Y2ScAlN4 (Pmmm); MACE-MPA-0+D3(BJ) (machine-learned potential); lowest optical phonon at the zone centre (negative if imaginary) -332.8 cm⁻¹
Al3Ga2PAs4 (Imm2), at 2 GPa; r2SCAN meta-GGA; lowest optical phonon at the zone centre (negative if imaginary) 70.67 cm⁻¹
TiTe2 (Fd-3m, cubic); MACE-MPA-0 (machine-learned potential); lowest optical phonon at the zone centre (negative if imaginary) 63.84 cm⁻¹
ordered Nb0.5Ta0.5WSi (Fmm2, orthorhombic); HSE12s; lowest optical phonon at the zone centre (negative if imaginary) 88.79 cm⁻¹
K2Ca2BiAs (P4mm); DFT-LDA; lowest optical phonon at the zone centre (negative if imaginary) 42.29 cm⁻¹
Zn2AlNO2 (Cmc2_1, orthorhombic); GGA-PBEsol; lowest optical phonon at the zone centre (negative if imaginary) 111.6 cm⁻¹; mean electronic relative permittivity 4.576; mean lattice thermal conductivity at 300 K 23.79 W/(m K); mean lattice thermal conductivity at 300 K with a single isotope of each element 25.04 W/(m K); long-wavelength refractive index (mean over directions) 2.139
Cs2SeCl4Br2 (I4/mmm, tetragonal), -1.5% biaxial strain parallel to (001); GGA-PBEsol; lowest optical phonon at the zone centre (negative if imaginary) 38.86 cm⁻¹; mean electronic relative permittivity 3.874; long-wavelength refractive index (mean over directions) 1.968; birefringence (extraordinary less ordinary index) 0.114
La2PtCuZn4 (Amm2, orthorhombic); GGA-PBEsol; lowest optical phonon at the zone centre (negative if imaginary) 65.36 cm⁻¹; electron-phonon coupling constant λ 0.448; electrons' mean free path at 300 K 4.845 nm
ordered In0.5Ga0.5P0.25As0.75 (R3m, rhombohedral), +3% biaxial strain parallel to (10-10); DFT-LDA; lowest optical phonon at the zone centre (negative if imaginary) 39.16 cm⁻¹
Nb5Mo3 (P4/mmm, tetragonal), under 4.5 GPa; r2SCAN meta-GGA; lowest optical phonon at the zone centre (negative if imaginary) 54.37 cm⁻¹
Mg2GeO4 (Fddd, orthorhombic); GGA-PBEsol; lowest optical phonon at the zone centre (negative if imaginary) 35.72 cm⁻¹; mean electronic relative permittivity 3.308; long-wavelength refractive index (mean over directions) 1.819 [measured: Mg2GeO4 (spinel, Fd-3m): refractive index = 1.768 (at 589 nm)]
ZrSe3 (P2_1/m, monoclinic), uniaxial strain ∥ [010]: +2%; HSE06+D3(BJ); lowest optical phonon at the zone centre (negative if imaginary) 48.77 cm⁻¹
Pt3AuZn4 (P4/mmm, tetragonal); PET-MAD-S 1.6 (machine-learned potential); lowest optical phonon at the zone centre (negative if imaginary) 39.94 cm⁻¹
Li2AgZn (P4/mmm, tetragonal), under 6 GPa; r2SCAN meta-GGA; lowest optical phonon at the zone centre (negative if imaginary) 118.4 cm⁻¹
ordered Rb0.5K1.5ZnAsH (Pm, monoclinic), uniaxial strain ∥ [001]: -2.4%; GGA-PBEsol; lowest optical phonon at the zone centre (negative if imaginary) 47.71 cm⁻¹; mean electronic relative permittivity 6.032; long-wavelength refractive index (mean over directions) 2.456
Ca2BiBr (R-3m, rhombohedral); PET-OMat-S (machine-learned potential); lowest optical phonon at the zone centre (negative if imaginary) 23.55 cm⁻¹
TiSi4C5 (I-4m2, tetragonal); GFN1-xTB (tight binding); lowest optical phonon at the zone centre (negative if imaginary) 137.0 cm⁻¹
InAlAsBi (P222_1, orthorhombic); DFT-LDA; lowest optical phonon at the zone centre (negative if imaginary) 26.89 cm⁻¹
MnGaSi (I4/mmm, tetragonal); r2SCAN meta-GGA (remark: doubtful); lowest optical phonon at the zone centre (negative if imaginary) 91.86 cm⁻¹
ScPdP (F-43m); SevenNet-l3i5+D3(BJ) (machine-learned potential); lowest optical phonon at the zone centre (negative if imaginary) 179.4 cm⁻¹
Rb2ThAu2Te4 (C2/m); GGA-PBEsol; lowest optical phonon at the zone centre (negative if imaginary) 16.66 cm⁻¹
ordered Cs1.5Rb0.5Te (P-4m2, tetragonal); GGA-PBEsol; lowest optical phonon at the zone centre (negative if imaginary) 38.30 cm⁻¹; mean electronic relative permittivity 3.625; long-wavelength refractive index (mean over directions) 1.904
InAu2Sb (Pm, monoclinic); r2SCAN meta-GGA; lowest optical phonon at the zone centre (negative if imaginary) 29.82 cm⁻¹
ordered Ga0.5Al0.5N (R3m, rhombohedral); r2SCAN meta-GGA; lowest optical phonon at the zone centre (negative if imaginary) 117.8 cm⁻¹